r²SCAN+rVV10 predicts that layered hexagonal (held flat) Al0.75Sc0.25N with Zn on 18.8% of the cation sites and compensating vacancies on 6.25% of the N sites (stress-free, one quasi-random Al27Sc12Zn9N45 cell) has a Bader charge of Al (average) of 2.50 e, a Bader charge of Zn (average) of 1.06 e, a Bader charge of Sc (average) of 1.88 e and a Bader charge of N (average) of -2.21 e.
r²SCAN-D4//ωB97X-D3(BJ) predicts that the gas-phase dissociation CrO2Cl → CrO2 + Cl (remark: not checked against measurements; the double hybrid and the other functionals disagree) has a ΔE_diss(0 K) of 4.08 eV.
ωB97M-V/C-PCM//B3LYP-D4 with no outer waters and a literature proton hydration energy predicts that H⁺ dissociation from aqueous [CeF4(H2O)2]⁻ to form [CeF4(OH)(H2O)]²⁻ (remark: the same calculation in ωB97M-V/SMD missed its lab check) has a negative base-10 logarithm of the acid dissociation constant at 25 °C of 12.9.
LAK on r²SCAN geometries predicts that an O atom (bonded to 1 In and 3 Zn; 3.40 Å from the defect) at interstitial H (charge +1; as a hydroxyl; nearest metals Zn at 2.4 Å, Ga at 2.5 Å, Zn at 2.7 Å, Zn at 2.7 Å and Zn at 2.7 Å) in amorphous In-Ga-Zn-O (In:Ga:Zn = 1:1:4) (remark: such values missed their lab check; a learned potential made the glass; includes a lasting rearrangement of the glass) has a C_Q(¹⁷O) of 3.28 MHz.
optB88-vdW//r²SCAN+rVV10 predicts that the reaction OH* + Hacac → acac* + H2O (Hacac = acetylacetone (enol)) on a-SiO2 (4.1 OH/nm²) (1.45 nm² supercell) (remark: not checked against measurements; one patch of a glass that a learned potential made; the slab has a lower form) has a reaction energy from the separated reactants to the adsorbed products of -0.13 eV, a reaction energy including product desorption, relative to the separated reactants of 0.32 eV and a desorption energy of the gaseous by-product of 0.45 eV.
optB88-vdW//rev-vdW-DF2 predicts that HfBr3 adsorbed on Si-terminated HfSi(210) (axes b < c < a) (remark: the same calculation in rev-vdW-DF2 missed its lab check) has an E_ads (negative if bound) of -3.98 eV and a formation energy, ΔE_form, using solid Hf, HBr gas and H2 gas as references of -6.74 eV.
HSE06-D3(BJ)//r²SCAN+rVV10 gives the reaction Br* + H* → HBr(g) (recombinative desorption) at an atom of a step's edge and a top atom bonded to it (Si-Br and C-H) on 4H-SiC(000-1) with bilayer-height steps and H termination away from the reaction site (2.62 nm² surface cell) (remark: not checked against measurements) a net reaction energy to the desorbed, separated products of 4.07 eV, a reaction energy ΔE before by-product desorption, products adsorbed of 3.60 eV and a desorption energy of the gaseous product of 0.47 eV.
LAK on r²SCAN geometries predicts that an O atom (bonded to 1 In, 1 Ga and 1 Zn; 3.19 Å from the defect) at an O vacancy holding one H (charge -1; as H on metal; the missing O was bonded to 1 In, 1 Ga and 2 Zn; nearest metals Ga at 2.0 Å, In at 2.1 Å, Zn at 2.3 Å, Zn at 2.4 Å and In at 3.6 Å) in amorphous-phase InGaZnO4 (remark: such values missed their lab check; a learned potential made the glass; it may ionize in a larger cell; metals trap two of the electrons, and in HSE06 such forms are almost never as stable as charge +1) has a C_Q(¹⁷O) of 3.51 MHz.
r²SCAN-D4//ωB97X-D3(BJ) gives gaseous NiI(NH2) (name: amidoiodonickel) (remark: not checked against measurements; probably a little low, as the bonds to iodine come out too short) a vertical EA of 1.97 eV and a vertical detachment energy of the anion of 2.01 eV.
B3LYP-D4/C-PCM gives the third transition state in the aqueous cleavage of the Al-O bond of [Al(OH)3-OSi(OH)3]⁻ (a cluster model of a silicate of Al) by H3PO4 (3 further explicit waters, etchant at 1 mol/L, a path on which the metal first binds the new group; at this point: Al-O breaks) a r(Al–O_leaving) of 2.655 Å and a magnitude of the imaginary vibrational frequency of 69 cm⁻¹.
r²SCAN-D4//ωB97X-D3(BJ) predicts that the gas-phase dissociative ionization e⁻ + TiHCl → TiH⁺ + Cl + 2 e⁻ (remark: not checked against measurements) has a thermodynamic threshold (T = 0 K) of 11.70 eV.
rev-vdW-DF2 predicts that CCHCHCHC adsorbed on Si-terminated ZrSi2(021) (axes c < a < b) has a shortest C–Si bond length between adsorbate and surface of 1.85 Å, a shortest C–Zr bond length between adsorbate and surface of 2.22 Å, a maximum C–C bond distance in the adsorbate of 1.45 Å and a longest intra-adsorbate C-H bond length of 1.10 Å.